DFT results

crystal & symmetry & functional & formation energy from the elements [eV atom⁻¹] \\
\hline
HfNbZr2Ti4As4 & Amm2 & r2SCAN & -0.99 \\